DFT results

| compound | symmetry | functional | result |
|---|---|---|---|
| Rb$_3$KSe$_2$ | P-4m2 | DFT-PBEsol | hole mass (harmonic mean over directions) 2.355 m_e; shear modulus (Hill average) 7.23 GPa; Young's modulus (Hill average) 18.83 GPa; elastic constant C11 25.22 GPa; elastic constant C12 12.46 GPa |
| Li$_6$OTe$_2$ | P-3m1 | DFT-r2SCAN | hole mass (harmonic mean over directions) 0.482 m_e |